Simulation summary

ωB97M-V without VV10//ωB97X-D3(BJ) run on gaseous RhI4, name: rhodium tetraiodide finished: dipole moment = 0.51 D
scalar-relativistic r²SCAN run on an isolated pair of neutral Sb and I atoms, lowest electronic state found, positive if the I end is positive finished: dipole moment (0.35 Å apart) = 2.37 D, dipole moment (0.4 Å apart) = 3.77 D, dipole moment (0.45 Å apart) = 0.44 D, dipole moment (0.5 Å apart) = 0.21 D, dipole moment (0.6 Å apart) = -0.01 D, dipole moment (0.7 Å apart) = 0.38 D
scalar-relativistic r²SCAN run on an isolated pair of neutral Co and Zr atoms, lowest electronic state found, positive if the Zr end is positive finished: dipole moment (0.6 Å apart) = 1.19 D, dipole moment (0.7 Å apart) = 1.83 D, dipole moment (0.8 Å apart) = 2.49 D, dipole moment (0.9 Å apart) = 2.85 D, dipole moment (1 Å apart) = 2.86 D, dipole moment (1.1 Å apart) = 2.68 D
ωB97M-V without VV10//ωB97X-D3(BJ) run on gaseous GeF3Br, name: bromotrifluorogermane finished: dipole moment = 1.83 D
PBE0-D3(BJ) run on gaseous HfF4(PH3) finished: dipole moment = 4.41 D, HOMO energy = -9.24 eV, calculated HOMO-LUMO gap = 8.52 eV, zero-point energy = 90.2 kJ/mol, standard entropy at 298 K = 414 J/(mol K), harmonic wavenumber of the strongest infrared band = 632 cm-1
PBE0-D3(BJ) run on gaseous SiCl2(NMe2)2 finished: dipole moment = 2.61 D, HOMO energy = -6.85 eV, calculated HOMO-LUMO gap = 6.56 eV, zero-point energy = 447.1 kJ/mol, standard entropy at 298 K = 466 J/(mol K), harmonic wavenumber of the strongest infrared band = 1033 cm-1
scalar-relativistic r²SCAN run on pair of neutral S and Cu atoms in vacuum, lowest electronic state found, positive if the Cu end is positive finished: dipole moment (1.1 Å apart) = 1.27 D, dipole moment (1.2 Å apart) = 1.74 D, dipole moment (1.3 Å apart) = 2.14 D, dipole moment (1.4 Å apart) = 2.47 D, dipole moment (1.5 Å apart) = 2.77 D, dipole moment (1.6 Å apart) = 3.04 D
ωB97X-D3(BJ) run on gaseous IrCl2I finished: dipole moment = 0.01 D
ωB97M-V without VV10//ωB97X-D3(BJ) run on gaseous MoCl4, name: molybdenum tetrachloride finished: dipole moment = 0.00 D
ωB97X-D3(BJ) run on gaseous SiH2ISiCl2I finished: dipole moment = 1.03 D
scalar-relativistic r²SCAN run on an isolated pair of neutral B and K atoms, lowest electronic state found, positive if the K end is positive finished: dipole moment (0.3 Å apart) = -4.88 D, dipole moment (0.35 Å apart) = -4.70 D, dipole moment (0.4 Å apart) = -4.54 D, dipole moment (0.45 Å apart) = -4.39 D, dipole moment (0.5 Å apart) = -4.26 D, dipole moment (0.6 Å apart) = 2.49 D
PBE0-D3(BJ) run on gaseous Al(CH3CH(CH2)CH3)2(CH2CHCH2) finished: dipole moment = 0.63 D, HOMO energy = -6.48 eV, calculated HOMO-LUMO gap = 5.89 eV, zero-point energy = 820.8 kJ/mol, standard entropy at 298 K = 540 J/(mol K)
scalar-relativistic r²SCAN run on pair of neutral Rb and Pt atoms in vacuum, lowest electronic state found, positive if the Pt end is positive finished: dipole moment (0.35 Å apart) = -2.42 D, dipole moment (0.4 Å apart) = -2.81 D, dipole moment (0.45 Å apart) = -1.59 D, dipole moment (0.5 Å apart) = 0.05 D, dipole moment (0.6 Å apart) = -0.67 D, dipole moment (0.7 Å apart) = -2.67 D
PBE0-D3(BJ) run on gaseous CH3CH(CH3)CH(CH3)CH3 finished: dipole moment = 0.15 D, HOMO energy = -8.58 eV, calculated HOMO-LUMO gap = 8.41 eV, zero-point energy = 494.6 kJ/mol, standard entropy at 298 K = 357 J/(mol K)
rev-vdW-DF2 run on gaseous InC9H19N2, the monomer of In2(C7H13N2)2(Me)4 (C7H13N2 has SMILES CC(C)[N-]C1=NCCC1), from the crystal with space group P21/c, 2 formula units per primitive cell, hypothetical packing copied from the Al analogue finished: dipole moment = 1.77 D
scalar-relativistic r²SCAN run on pair of neutral Sb and Te atoms in vacuum, lowest electronic state found, positive if the Te end is positive finished: dipole moment (0.8 Å apart) = -1.64 D, dipole moment (0.9 Å apart) = 0.28 D, dipole moment (1 Å apart) = 0.59 D, dipole moment (1.1 Å apart) = 0.74 D, dipole moment (1.2 Å apart) = 0.80 D, dipole moment (1.3 Å apart) = 0.82 D
PBE0-D3(BJ) run on gaseous LaCl3(AsH3) finished: dipole moment = 1.27 D, HOMO energy = -8.59 eV, calculated HOMO-LUMO gap = 6.89 eV, zero-point energy = 69.6 kJ/mol, standard entropy at 298 K = 445 J/(mol K), harmonic wavenumber of the strongest infrared band = 315 cm-1
scalar-relativistic r²SCAN run on pair of neutral Sb and Re atoms in vacuum, lowest electronic state found, positive if the Re end is positive finished: dipole moment (0.4 Å apart) = 1.75 D, dipole moment (0.45 Å apart) = 2.04 D, dipole moment (0.5 Å apart) = 4.55 D, dipole moment (0.6 Å apart) = -0.67 D, dipole moment (0.7 Å apart) = -1.63 D, dipole moment (0.8 Å apart) = -1.61 D
PBE0-D3(BJ) run on gaseous Os(PF3)3 (remark: a ground state's spin is unsure) finished: dipole moment = 2.08 D, HOMO energy = -6.96 eV, calculated HOMO-LUMO gap = 3.43 eV, zero-point energy = 85.6 kJ/mol, standard entropy at 298 K = 530 J/(mol K), harmonic wavenumber of the strongest infrared band = 855 cm-1
ωB97X-D3(BJ) run on gaseous Rh(CH3O)Cl2 finished: dipole moment = 3.08 D
PBE0-D3(BJ) run on gaseous AlCpCl2 finished: dipole moment = 4.01 D, HOMO energy = -7.51 eV, calculated HOMO-LUMO gap = 6.57 eV, zero-point energy = 230.6 kJ/mol, standard entropy at 298 K = 393 J/(mol K)
ωB97M-V without VV10//ωB97X-D3(BJ) run on gaseous GeF(dmamp), name: (1-dimethylamino-2-methyl-2-propoxo)fluorogermanium finished: dipole moment = 4.86 D
ωB97M-V without VV10//ωB97X-D3(BJ) run on gaseous NbFCl3, name: trichlorofluoroniobium finished: dipole moment = 0.66 D
ωB97M-V without VV10//ωB97X-D3(BJ) run on gaseous MeCH=NH, name: ethanimine finished: dipole moment = 2.09 D, mean static electronic polarizability = 5.29 Å³